Computed values

Within PBE+D3(BJ), alpha-Sn is found to have a relative energy ΔE (β-Sn structure = 0) of 57.52 meV/atom.